Simulation summary

[finite-field PBEsol] α-cristobalite SiO2(101) with 4.9 single silanols per nm², those unreacted O-H bonds that were held in place (5 per cell) around the step O-HfCl2(OH)* + H2O → O-HfCl(OH)2* + HCl (earlier: HfCl4 binds at O-H and loses Cl as HCl, then H2O replaces the grafted group's Cl with OH, releasing HCl), 1.6 nm² cell (remark: not checked against measurements; the product may have lower forms; each bond is taken as a local mode): total IR intensity of their stretching modes after the reaction step (electric field normal to the surface) = 221 km/mol